Calculated properties

crystal	case	theory	mixing energy relative to isostructural Pd2TeSe3 and Pd2TeS3 sheets [meV/atom]
Pd2TeSeS2	2D form	PBE	-3.724